{"formula": "tantalum nitride Ta4N3", "sg": "I4/mmm", "case": "manganese hopping between interstitial positions, vacancy-ordered rock-salt structure", "xc": "optB86b-vdW on r2SCAN geometries", "remark": "not checked against measurements; a lower path may be missing", "E_m (3D) [eV]": 2.53, "transition-state solution energy of Mn, highest saddle, vs. elemental bulk Mn [eV]": 6.96}
{"formula": "chlorinated α-Al2O3(0001), with 5.1 terminal Cl and 5.1 bridging OH per nm²", "case": "reaction O-H* + Ta(NMe2)5 → O-Ta(NMe2)4* + HNMe2 (first ligand exchange), 1.37 nm² cell", "xc": "RPBE//r2SCAN+rVV10", "remark": "r2SCAN+rVV10 missed its lab check on barriers; a higher saddle may lie on the way", "activation barrier relative to an intermediate [eV]": 6.35, "E_TS − E(separated reactants) [eV]": 4.81, "E_b,rev from an intermediate state [eV]": 4.39}
{"formula": "reaction ZrI4(g) + 7/4 [AlI3]2(g) + 13/2 H2(g) → ZrAl3(s) + 1/2 AlI3(g) + 13 HI(g)", "xc": "optB88-vdW//rev-vdW-DF2", "remark": "this method missed its lab check, putting depositions too far uphill", "electronic reaction energy ΔE_r [eV]": 14.03, "ΔG at 200 °C with each gas at 1 bar [eV]": 10.61, "ΔG at 300 °C with each gas at 1 bar [eV]": 9.98, "ΔG at 400 °C with each gas at 1 bar [eV]": 9.38}
{"formula": "NH2/NH-terminated a-Si3N4 (4.3 NH2 nm⁻², 4.3 NH nm⁻²)", "case": "etch step (*N)2(*NH)Si(NH2) + HF(g) → (*N)2(*NH)SiF + NH3(g) (HF replacing NH2), at the Si that starts bonded to N at 1.71, N at 1.71, N at 1.81 and N at 1.85 Å, whose 1.71 Å bond breaks, 1.16 nm² cell", "xc": "HSE06-D3(BJ)//r2SCAN+rVV10", "remark": "not checked against measurements; a proton is already shared or passed in the adsorbed state; one patch of a glass that a learned potential made; one site of one small amorphous model; the surface is metastable, as it has a lower form", "adsorption energy ΔE_ads of the unreacted species (more negative = more strongly bound) [eV]": -0.86}
{"formula": "amorphous Ru60Ta15N25", "case": "melt-quenched, atoms at rest", "xc": "r2SCAN + Kubo-Greenwood on PBEsol geometries", "remark": "this method missed its lab check on glasses; its elements have begun to separate, so it may depend on the cell's size; a learned potential made the glass", "ρ_0 [μΩ-cm]": 155}
{"formula": "amorphous Ga-Zn mixed oxide with a molar Ga-to-Zn ratio of 2:1", "case": "Zn atom (bonded to 4 O at 1.90 to 2.26 Å), defect-free, quenched sample 4", "xc": "HSE06 on r2SCAN geometries", "remark": "such values missed their lab check; a learned potential made the glass", "⁶⁷Zn quadrupolar coupling constant C_Q [MHz]": 24.3}
{"formula": "aqueous [CeF4(H2O)3]⁻ ion", "case": "capped trigonal prismatic, doublet", "xc": "B3LYP-D4/C-PCM with 12 explicit outer waters", "⟨d(Ce–F)⟩ [Å]": 2.328, "average Ce–OH₂ bond length [Å]": 2.658, "number of H-bonds donated to outer-shell waters": 5, "number of hydrogen bonds donated to the solute by outer-shell water molecules": 8}
{"formula": "Si0.5Ge0.5(100)(2×1) surface with one chlorine atom bonded to each end of every dimer", "case": "C atom (bonded to 3 H and N; C-N 1.49 Å; one of 2 alike) of intact adsorbed Hf(NMe2)4, coverage 0.82 per nm²", "xc": "PBEsol ΔSCF on r2SCAN+rVV10 geometries", "remark": "not checked against measurements; one random arrangement of the alloy; at best metastable, as a reacted form is lower", "carbon 1s core-electron binding-energy shift relative to C bonded to 3 H and N in gaseous Hf(NMe2)4, averaged over 8 such atoms [eV]": 0.04}
{"formula": "H scission step SiHOC(CF3)(CHC(CF3)(O))* → SiOC(CF3)(CHC(CF3)(O))* + H* on the (111) facet of Cu", "xc": "RPBE//rev-vdW-DF2", "remark": "a lower path, on which other bonds change too, may exist", "activation energy (E_a) relative to the adsorbed reactant state [eV]": 0.53}
{"formula": "thermal ALD of Ti5Si3 on Si/Ti-terminated Ti5Si3(0001) from Ti(N(CH3)2)2Cl2, then SiH4", "case": "doses: 10 Pa for 2 s then 100 Pa for 10 s, with 5 s purges", "xc": "a mean-field microkinetic model on RPBE//rev-vdW-DF2 (worse than guessing on published processes)", "remark": "this model missed its lab check; growth from the precursor alone may be false; the model has no sink for the precursor's carbon, so any that stays limits growth; no growth of Ti5Si3; that may be false, as this functional puts deposition too far uphill", "net areal density of Si atoms added per cycle at 300 °C [atoms/nm²]": 0.00, "net areal density of Ti atoms added per cycle at 300 °C [atoms/nm²]": 0.00}
{"formula": "HfO2 (monoclinic, (001) orientation) on SiO2 (amorphous)", "case": "O atom (bonded to 2 Si at 1.61 to 1.67 Å with an angle of 131°; 3.4 Å from the defect's centre; 2.7 Å into the amorphous SiO2 from the interface) at an O vacancy with added 2 F (charge 0; 0.1 Å into the amorphous SiO2 from the interface) in a stack", "xc": "PBEsol ΔSCF on HSE06 geometries", "remark": "atoms' shifts narrowly missed their lab check; one small model of the interface; atoms move off their sites", "ΔE_B(O 1s) relative to the same atom in the defect-free system [eV]": -0.03, "O 1s initial-state shift referenced to the same atom without the defect [eV]": -0.15, "final-state component of the O 1s CLS vs. the same atom in the defect-free cell [eV]": 0.12}
{"formula": "amorphous In-Ga mixed oxide with a molar In-to-Ga ratio of 1:2", "case": "O atom (bonded to 3 In at 2.10 to 2.16 Å), defect-free, quenched sample 5", "xc": "HSE06 on r2SCAN geometries", "remark": "such values missed their lab check; a learned potential made the glass", "¹⁷O C_Q [MHz]": 5.57}
{"formula": "bare C54-phase TiSi2(001)", "case": "C atom (in C3CoO3; bonded to O and Co, and to Si and Ti of the surface) of reacted Co(CO)3(NO) (split into C3CoO3 (on Si and Ti), N (on Si and Ti) and O (on Si and Ti)), coverage 0.64 per nm²", "xc": "PBEsol ΔSCF on r2SCAN+rVV10 geometries", "remark": "its lab check passed, but had no case like this; the thin slab distorts; the surface is metastable, as it has a lower form; other products may be lower", "E_B(C 1s) (E_F = 0, calibrated to one experimental line) [eV]": 285.62}
{"formula": "SiHCl3/α-cristobalite SiO2(101) with 4.9 F nm⁻²", "case": "coverage 0.61 per nm², intact", "xc": "HSE06-D3//r2SCAN+rVV10", "remark": "not checked against measurements", "adsorption energy (negative if bound) [eV]": -0.41}
{"formula": "amorphous Ga-Zn mixed oxide with a molar Ga-to-Zn ratio of 1:2", "case": "O atom (bonded to 2 Ga and 2 Zn; to 1 Ga and 2 Zn without the defect; 3.17 Å from the defect) at an O vacancy (charge 0; the missing O was bonded to 1 Ga and 3 Zn; nearest metals Ga at 1.4 Å, Zn at 2.0 Å, Zn at 2.4 Å, Zn at 2.5 Å and Ga at 3.4 Å)", "xc": "r2SCAN", "remark": "not checked against measurements; a learned potential made the glass; includes a lasting rearrangement of the glass; with the core hole its sign may differ", "ΔE_B(O 1s, initial state) with respect to the pristine-film O average [eV]": -0.45, "initial-state contribution to the O 1s binding energy shift, referenced to the same atom with no defect present [eV]": -0.54}
{"formula": "bare (0001)-oriented slab of hexagonal La2O3", "case": "I atom (in H2ISi; bonded to Si, and to La of the surface) of reacted SiH2I2 (split into H2ISi (on La and O) and I (on La)), coverage 0.83 per nm²", "xc": "r2SCAN on r2SCAN+rVV10 geometries", "remark": "other products may be lower", "Bader effective charge of iodine in the ground state [e]": -0.60}
{"formula": "α-AlF3(01-12) at its fivefold site", "case": "reaction Al(CH3COO)3* → Al vacancy + Al(CH3COO)3(g) at a top Al atom (originally bonded to 5 F), 1.92 nm² cell", "xc": "RPBE//r2SCAN+rVV10", "remark": "not checked against measurements; a state may be metastable", "desorption energy of the volatile etch product [eV]": 1.32}
{"formula": "pre-reactive complex for gas-phase ligand exchange between TaHI4 and BH3 to form TaH2I3 and BH2I", "case": "singlet", "xc": "PW6B95-D3(BJ)//ωB97X-D3(BJ)", "remark": "not checked against measurements", "H_rel (298 K, separated reactants as zero) [kJ/mol]": -151.5}
{"formula": "clean Rh(100) surface after uptake of 7.0 H atoms/nm²", "case": "1.15 nm² cell", "xc": "r2SCAN+rVV10", "remark": "from a provisional projection; its electronic state is in doubt", "mean ICOHP per H–Rh bond, added H with 2 Rh neighbours [eV]": -2.18, "mean ICOBI per H–Rh bond, added H with 2 Rh neighbors": 0.34}
{"formula": "4H-carborundum", "case": "phosphorus–titanium defect pair (P_Si–Ti_Si), 4H polytype, charge 0, spin 1/2, on the quasi-cubic site of Si and the quasi-cubic site of Si, about C1 symmetry, nucleus: C with 3 Si at 1.84 to 1.85 Å and 1 Ti at 2.11 Å, 2.11 Å from the atom with the most spin", "xc": "HSE06", "smallest-magnitude principal component of the carbon-13 HFC tensor [MHz]": -12.5, "principal ¹³C hyperfine coupling constant of intermediate magnitude [MHz]": -13.0, "¹³C hyperfine principal value A_zz (largest in magnitude) [MHz]": -15.1, "core-polarization contribution to the ¹³C isotropic hyperfine coupling constant [MHz]": 1.38}
{"formula": "HfO2", "sg": "Pca21", "case": "Al on Hf's site next to N on O's site, charge +3, at a 3-fold site of O, C1 symmetry, atom: the defect's Al, with 4 O, 1 N and 2 Hf as neighbours", "xc": "r2SCAN", "on-site IFC along the stiffest principal axis (rest of the lattice fixed) [eV/Å²]": 31.9, "on-site IFC (intermediate axis, other atoms fixed) [eV/Å²]": 22.5, "self-force constant along the softest principal axis with the rest of the lattice frozen [eV/Å²]": 13.8}
{"formula": "amorphous In-Zn mixed oxide with a molar In-to-Zn ratio of 2:1", "case": "O atom (bonded to 3 In at 2.07 to 2.17 Å), defect-free, quenched sample 6", "xc": "r2SCAN", "remark": "such values missed their lab check; a learned potential made the glass", "¹⁷O C_Q [MHz]": 5.73, "quadrupolar asymmetry": 0.69}
{"formula": "(110) facet of MgF2", "case": "ligand transfer F* + SiCl(CH3)3 → Cl* + SiF(CH3)3, which hands Cl to a top Mg atom (originally bonded to 5 F), 1.58 nm² cell", "xc": "RPBE//r2SCAN+rVV10", "remark": "not checked against measurements; the ligand ends on another atom", "ΔE_reaction, most strongly bound state found to noninteracting products [eV]": 0.34}
{"formula": "a Si vacancy with added H near the interface of pseudomorphic Si0.75Ge0.25 on Si(001)", "case": "3.4 Å into the Si0.75Ge0.25 from interface 1", "xc": "HISS", "remark": "one site in one model; a nearby site is lower; a lower state of another sort isn't counted; not checked against measurements", "H binding energy at fixed charge state q = 0 (free-atom reference, positive = bound) [eV]": 3.25, "H binding energy at fixed charge state q = -1 (free-atom reference, positive = bound) [eV]": 3.31, "H removal energy referenced to the free atom at E_F = (E_c + E_v)/2 of Si0.75Ge0.25 (positive if bound) [eV]": 3.25}
{"formula": "amorphous In-Ga mixed oxide with a molar In-to-Ga ratio of 2:1", "case": "H atom (neighbours In at 1.91 Å (which has 6 O), In at 2.14 Å (5 O), In at 2.40 Å (5 O); nearest O at 2.41 and 2.45 Å) at an O vacancy holding one H (charge +1; as H on metal; the missing O was bonded to 4 In; nearest metals In at 2.0 Å, In at 2.3 Å, In at 2.4 Å, In at 2.5 Å and In at 3.3 Å)", "xc": "r2SCAN", "remark": "such values missed their lab check, which had only other elements; a learned potential made the glass; includes a lasting rearrangement of the glass", "²H quadrupole coupling constant C_Q [MHz]": 0.031, "quadrupolar asymmetry": 0.86}
{"formula": "wurtzite AlN", "sg": "P63mc", "case": "Be on Al's site next to Ge on Al's site, charge +1, spin 1/2, about C1 symmetry, nucleus: Al with 4 N at 1.86 to 1.90 Å, 1.88 Å from the atom with the most spin", "xc": "HSE06", "remark": "the isotropic part lacks core polarization", "²⁷Al Fermi contact coupling A_iso [MHz]": -28.6, "²⁷Al dipolar hyperfine coupling b (A_∥ = a_iso + 2b) [MHz]": 1.17}
{"formula": "gaseous CF3COF", "case": "name: trifluoroacetyl fluoride", "xc": "binary-encounter-Bethe (BEB) theory on G0W0 levels//ωB97X-D3(BJ)", "remark": "not checked against measurements", "peak position of the electron-impact ionization cross section [eV]": 117}
{"formula": "cubic yttrium sesquioxide", "case": "aluminum–aluminum defect pair (Al_Y–Al_Y), charge +1, spin 1/2, on the Y site with 6 O at a mean 2.28 Å and the Y site with 6 O at a mean 2.28 Å, about C1 symmetry, nucleus: Y with 6 O at 2.22 to 2.38 Å, 4.68 Å from the atom with the most spin", "xc": "r2SCAN on HSE06 geometries", "remark": "a lower, rearranged state exists", "site spin magnetisation (Voronoi-cell integration) [electrons]": 0.004}
{"formula": "gaseous Cr(CO)5(N2)", "case": "name: pentacarbonyl(dinitrogen)chromium", "xc": "ωB97M-V//ωB97X-D3(BJ)", "remark": "far from the other functionals", "vertical IE [eV]": 7.91}
{"formula": "the gas-phase ion-pair formation e⁻ + Hf(OMe)4(OMe2) → Hf(OMe)3(OMe2)⁺ + OCH3⁻ + e⁻", "xc": "B2GP-PLYP-D3(BJ)//ωB97X-D3(BJ)", "remark": "not checked against measurements", "thermodynamic threshold (T = 0 K) [eV]": 7.66}
{"formula": "gas-phase abstraction Rh(EtCp)(chd) + OH → Rh(cyclo[CH2CHCHCHCHCH])(EtCp) + H2O", "case": "chd: 1,3-cyclohexadiene", "xc": "PW6B95-D3(BJ)//ωB97X-D3(BJ)", "remark": "the same calculation in ωB97M-V missed its lab check on transition metals' reaction enthalpies", "ΔH of reaction at 298 K [kJ/mol]": -154.6}
{"formula": "baddeleyite (zirconium(IV) oxide)", "case": "chlorine–yttrium defect pair (Cl_O–Y_Zr), charge +1, spin 1/2, on the O site with 3 Zr at a mean 2.09 Å, about C1 symmetry, nucleus: O with 3 Zr at 2.04 to 2.18 Å, 2.65 Å from the atom with the most spin", "xc": "HSE06", "remark": "this charge is never the stable one", "oxygen-17 hyperfine interaction tensor eigenvalue closest to zero [MHz]": -0.20, "intermediate-magnitude principal value of the ¹⁷O hyperfine tensor [MHz]": -0.48, "largest-magnitude principal value of the ¹⁷O hyperfine tensor [MHz]": -24.9, "core contribution to the ¹⁷O Fermi contact term [MHz]": 6.82}